DFT results

## triclinic C6H28N6S6Pb2 (space group #2)
DFT-r2SCAN results
remark: doubtful: the cell isn't fully relaxed
electron band mass: 3.86 m_e

## NaAuO2 (space group Cmcm), +1% uniaxial strain along [010]
DFT-PBEsol results
electron band mass: 0.73 m_e

## triclinic Mo2O2ICl7 (space group #1)
rev-vdW-DF2 results
electron band mass: 1.26 m_e

## trigonal BeSe (space group #164)
HSE06+D3 results
electron band mass: 0.45 m_e

## cubic NaCaTlSn (space group #216)
mBJ results
remark: doubtful: the gap is so narrow that the bands may be inverted
electron band mass: 0.13 m_e

## monoclinic ordered CdSe0.75Te0.25 (space group #8), +1.2% isotropic strain within the (100) plane
mBJ results
electron band mass: 0.17 m_e

## rhombohedral B2PAs (space group #160), +2.4% equibiaxial strain in (10-10), other strain components zero
GFN1-xTB (tight binding) results
electron band mass: 0.42 m_e

## tetragonal BaMgAsH (space group #129)
PBEsol+D3 results
remark: doubtful
electron band mass: 0.55 m_e

## monoclinic IrSbP (space group #14)
TASK results
electron band mass: 1.40 m_e

## triclinic C28H12F4N4O2S2 (space group #2)
r2SCAN+D4 results
remark: doubtful
electron band mass: 1.88 m_e

## tetragonal Sr5Bi2OTe (space group #123), P = 1.5 GPa
DFT-PBEsol results
electron band mass: 0.18 m_e

## trigonal MgCdZn4Se6 (space group #156), -2.25% uniaxial deformation along [1-100], cell otherwise fixed
GLLB-SC results
electron band mass: 0.13 m_e

## cubic K3SF (space group #221)
DFT-r2SCAN results
electron band mass: 0.35 m_e

## rhombohedral InAl4P4Sb (space group #160)
r2SCAN-L results
electron band mass: 0.37 m_e

## tetragonal ordered Mg0.25Cd0.75Te (space group #121), +1.5% isotropic strain within the (110) plane
DFT-r2SCAN results
electron band mass: 0.12 m_e

## Rb3TeO3F3 (space group R3)
r2SCAN+D3(BJ) results
electron band mass: 0.68 m_e

## 33R-SiC, +1.2% isotropic strain within the (10-10) plane
DFT-PBEsol results
electron band mass: 0.49 m_e
experiment: unstrained SiC (phase not stated): electron mass = 0.6 m_e (mean value)

## monoclinic C6Br4O6Ru2 (space group #12)
rVV10 results
remark: doubtful
electron band mass: 3.25 m_e

## rhombohedral Al6MoO12 (space group #148)
DFT-PBEsol results
remark: doubtful
electron band mass: 6.12 m_e

## monoclinic In3Ga2PAs4 (space group #8)
DFT-r2SCAN results
electron band mass: 0.03 m_e

## monoclinic C12H8AgN5O3 (space group #5), P = 3 GPa
r2SCAN+D3(BJ) results
electron band mass: 1.87 m_e

## orthorhombic Cu2ZnGeS4 (space group #40)
DFT-PBEsol results
electron band mass: 0.11 m_e

## orthorhombic CdZn3S3Se (space group #38)
DFT-r2SCAN results
electron band mass: 0.17 m_e

## 1T-Gd2CCl2 (space group #164)
r2SCAN+D3(BJ) results
electron band mass: 0.34 m_e